ordered MoS1.5Se0.5 in P2_1/m by DFT-LDA (remark: doubtful: it includes the strain energy of another functional's geometry) → heat of formation -1.0 eV per atom